First-principles data

Ca3GeS [No. 62] / MACE-MPA-0 (machine-learned potential) / bulk modulus K 40 GPa